1. wurtzite GaN (P63mc), Mn on Ga's site next to O on N's site, charge +1, spin 2, about Cs symmetry, nucleus: Ga with 4 N at 1.93 to 1.95 Å, 3.23 Å from the atom with the most spin, mean of 2 alike: PBEsol on HSE06 geometries (remark: the isotropic part lacks core polarization) Fermi contact term for ⁶⁹Ga 20.1 MHz, axial hyperfine coupling constant b of ⁶⁹Ga (with A∥ = a + 2b) 1.31 MHz
2. monoclinic Ga$_{2}$O$_{3}$, beryllium substitutional on gallium next to an indium substitutional on gallium, charge 0, spin 1/2, on the Ga site with 4 O at a mean 1.84 Å and the Ga site with 6 O at a mean 2.00 Å, about C1 symmetry, nucleus: Ga with 6 O at 1.91 to 2.10 Å, 2.1 Å from the atom with the most spin: r²SCAN on HSE06 geometries (remark: the isotropic part lacks core polarization; in a test radical the isotropic part was over 25% off the all-electron value) Fermi contact term for ⁶⁹Ga -43.8 MHz, axial hyperfine coupling constant b of ⁶⁹Ga (with A∥ = a + 2b) -0.88 MHz